At the HSE06 hybrid DFT level, YZrCu2Sn2 (P-6m2) shows a formation energy of -0.56 eV/atom.
According to r2SCAN+rVV10, PtGeS2Se (C2/m) has a formation energy of -0.45 eV/atom.
According to r2SCAN+rVV10, CuAu2AgIn (P3m1) has a formation energy of -0.01 eV/atom.
According to AM05, Hg3Se2Te (Imm2) has a formation energy of -0.21 eV/atom.